crystal & symmetry & case & theory & lattice constant a [Å] & b lattice parameter [Å] & unit-cell parameter c [Å] & theoretical density [g/cm3] & average nearest-neighbor distance [Å] & minimum first-shell coordination distance d_min of P [Å] \\
\hline
In3PAs2 & Pmm2 & +2% biaxial strain in the (001) plane & r2SCAN & 4.359 & 13.08 & 5.897 & 5.188 & 2.614 & 2.585 \\